Calculated properties

Calculations on TiAuGa in F-43m with MS2 yield a hole effective mass m$_h$* harmonically averaged over directions of 1.239 m_e. With r²SCAN, we obtain for tetragonal NaBTiO$_4$ in I$\bar{4}$ (remark: doubtful) a hole effective mass m$_h$* harmonically averaged over directions of 3.577 m_e. Calculations on trigonal KGeAs in P3m1 with SCAN+rVV10 yield a hole effective mass m$_h$* harmonically averaged over directions of 0.290 m_e. Calculations on orthorhombic MgCd$_6$O$_7$ in Imm2 with r²SCAN+D4 yield a hole effective mass m$_h$* harmonically averaged over directions of 0.337 m_e. With GGA-PBEsol, we obtain for orthorhombic ordered Al$_{0.5}$In$_{0.5}$P$_{0.25}$As$_{0.25}$Sb$_{0.5}$ in Fmm2 (remark: doubtful: the gap is so narrow that the bands may be inverted) a hole effective mass m$_h$* harmonically averaged over directions of 0.084 m_e. With r²SCAN, we obtain for rhombohedral MgB$_2$GeO$_6$ in R$\bar{3}$ a hole effective mass m$_h$* harmonically averaged over directions of 1.446 m_e. With r²SCAN, we obtain for rhombohedral PbCaS$_2$ in R$\bar{3}$m a hole effective mass m$_h$* harmonically averaged over directions of 0.347 m_e. Calculations on hexagonal MgGeSe$_2$ in P6$_3$mc with r²SCAN+rVV10 yield a hole effective mass m$_h$* harmonically averaged over directions of 0.763 m_e. With mBJ, we obtain for Li2AgAuZrS4 in I222 a hole effective mass m$_h$* harmonically averaged over directions of 0.962 m_e. Calculations on Rb4AuCl3 in Cmmm with GGA-PBEsol (remark: doubtful) yield a hole effective mass m$_h$* harmonically averaged over directions of 2.129 m_e. With r²SCAN, we obtain for monoclinic MgAl$_2$Se$_2$S$_2$ in P2 a hole effective mass m$_h$* harmonically averaged over directions of 1.017 m_e, a maximum zone-centre vibrational frequency of the computational cell of 463.8 1/cm and a mixing energy relative to MgAl$_2$Se$_4$ and MgAl$_2$S$_4$ in the P$\bar{4}$2m structure of 3.173 meV per atom. With EV93, we obtain for monoclinic Sr$_2$Hf$_2$ZrO$_8$ in C2/m a hole effective mass m$_h$* harmonically averaged over directions of 2.629 m_e. Calculations on rhombohedral Cd$_3$Al$_2$Se$_6$ in R3 with r²SCAN yield a hole effective mass m$_h$* harmonically averaged over directions of 0.757 m_e and a maximum zone-centre vibrational frequency of the computational cell of 361.1 1/cm. Calculations on trigonal YHgO$_6$I in P312 with rVV10 yield a hole effective mass m$_h$* harmonically averaged over directions of 2.395 m_e. Calculations on RbK2AgO2 in I4/mmm with PBEsol+D3 yield a hole effective mass m$_h$* harmonically averaged over directions of 2.195 m_e. Calculations on trigonal ordered LiBa$_{0.5}$Ca$_{0.5}$Sb in P$\bar{3}$m1 with GGA-PBEsol (remark: doubtful: the gap is so narrow that the bands may be inverted) yield a hole effective mass m$_h$* harmonically averaged over directions of 0.152 m_e.